First-principles data

junction between Zn0.1875Mg0.8125Se0.6875Te0.3125 and Cd0.9375Mg0.0625S0.0625Se0.9375, strained to Hg0.6875Zn0.3125Se (001) by HSE06 with spin–orbit coupling -> electron barrier from Zn0.1875Mg0.8125Se0.6875Te0.3125 into Cd0.9375Mg0.0625S0.0625Se0.9375 -1.184 eV, hole barrier from Zn0.1875Mg0.8125Se0.6875Te0.3125 into Cd0.9375Mg0.0625S0.0625Se0.9375 0.055 eV, calculated band gap of Zn0.1875Mg0.8125Se0.6875Te0.3125 2.641 eV, calculated band gap of Cd0.9375Mg0.0625S0.0625Se0.9375 1.512 eV
Ag on GaP(110) by r2SCAN with HSE06 band edges (remark: this method failed a lab check: a barrier's change between two contacts on one III–V crystal; this method failed a lab check: a barrier's change between two nitrides or other such compounds on Si or Ge) -> Schottky barrier height for electrons 1.40 eV, Schottky barrier height for holes 0.83 eV; vs expt.: Ag on GaP: Schottky barrier for electrons = 1.2 eV (300 K)
junction between Ba0.5Pb0.5HfO3 and Ba0.5Pb0.5SnO3, strained to Ba0.5Pb0.5SnO3 (001) by a dielectric-dependent hybrid with spin–orbit coupling -> hole barrier from Ba0.5Pb0.5HfO3 into Ba0.5Pb0.5SnO3 0.565 eV, calculated band gap of Ba0.5Pb0.5HfO3 4.380 eV, calculated band gap of Ba0.5Pb0.5SnO3 3.025 eV
junction between In0.6875Ga0.3125As0.125Sb0.875 and InAs0.4375Sb0.5625, strained to In0.375Al0.625Sb (001) by HSE06 with spin–orbit coupling (remark: a layer has next to no gap) -> electron barrier from In0.6875Ga0.3125As0.125Sb0.875 into InAs0.4375Sb0.5625 -0.243 eV, hole barrier from In0.6875Ga0.3125As0.125Sb0.875 into InAs0.4375Sb0.5625 0.162 eV, calculated band gap of In0.6875Ga0.3125As0.125Sb0.875 0.099 eV, calculated band gap of InAs0.4375Sb0.5625 0.018 eV